Calculated properties

crystal	system	functional	remark	core-level Mg 2p3/2 binding-energy shift (relative to the substrate's own line) [eV]
clean MgO(100) surface	surface Mg atom (bonded to 5 O; 2.2 Å below the adsorbate-free surface's top heavy atom) beside intact adsorbed Mo(CO)6, adsorbed at a surface density of 0.71 × 10¹⁴ per cm²	HSE06 ΔSCF on r2SCAN+rVV10 geometries	its lab check passed, but had no case like this; a bond of the surface opens	0.48